First-principles data

* β-Si₃N₄(0001) terminated with 6.0 NH₂ and 6.0 NH groups per nm², reaction N-H* + BEt3 → N-BEt2* + C2H6 (first ligand exchange), in-plane supercell area of 1.50 nm²: transition-state theory on HSE06-D3(BJ)//r2SCAN+rVV10 with a ωB97M-V cluster correction (remark: r2SCAN+rVV10 missed its lab check on barriers) base-10 logarithm of the forward reaction rate constant (s⁻¹) from the adsorbed complex at 100 °C -8.3, base-10 logarithm of the forward reaction rate constant (s⁻¹) from the adsorbed complex at 200 °C -3.7, base-10 logarithm of the forward reaction rate constant (s⁻¹) from the adsorbed complex at 300 °C -0.7, base-10 logarithm of the forward reaction rate constant (s⁻¹) from the adsorbed complex at 400 °C 1.4
* clean GaN(0001̄) 2x2, Ga adatom model, reaction B(C2H5)3(g) → B(C2H5)2* + C2H5* (dissociative adsorption; B(C2H5)2 goes to the N rest atom and C2H5 to the Ga adatom) at an adatom and the nearest rest atom (bare Ga and bare N), A = 1.05 nm² per surface cell: transition-state theory on HSE06-D3(BJ)//r2SCAN+rVV10 (remark: r2SCAN+rVV10 missed its lab check on barriers) log10 of the surface reaction rate constant in s⁻¹, starting from the adsorbed state, at 700 °C 11.7, log10 of the surface reaction rate constant in s⁻¹, starting from the adsorbed state, at 900 °C 12.0, log10 of the surface reaction rate constant in s⁻¹, starting from the adsorbed state, at 1100 °C 12.2
* hydroxylated monoclinic HfO₂(1̄11) surface with terminal and bridging OH densities of 2.3 and 2.3 nm⁻², respectively, reaction O-H* + HfCl4 → O-HfCl3* + HCl (first ligand exchange), A = 1.31 nm² per surface cell: transition-state theory on RPBE//r2SCAN+rVV10 (remark: r2SCAN+rVV10 missed its lab check on barriers; other bonds change too; this method's largest rise lies between other states) log10 of the surface reaction rate constant in s⁻¹, starting from the adsorbed state, at 100 °C 3.8, log10 of the surface reaction rate constant in s⁻¹, starting from the adsorbed state, at 200 °C 5.7, log10 of the surface reaction rate constant in s⁻¹, starting from the adsorbed state, at 300 °C 6.9, log10 of the surface reaction rate constant in s⁻¹, starting from the adsorbed state, at 400 °C 7.8
* ScF₃(100) (6-fold coordinated site), ligand transfer F* + TiCl4 → Cl* + TiFCl3, which hands Cl to a top Sc atom (originally bonded to 6 F), surface area of 1.62 nm² per cell: transition-state theory on r2SCAN+rVV10 (remark: this method missed its lab check on barriers; a higher saddle may lie on the way; a lower path may exist; the products lie above the transition state) log10 of the surface reaction rate constant in s⁻¹ at 150 °C, from the adsorbed state 3.8, log10 of the surface reaction rate constant in s⁻¹ at 250 °C, from the adsorbed state 5.7, log10 of the surface reaction rate constant in s⁻¹ at 350 °C, from the adsorbed state 6.9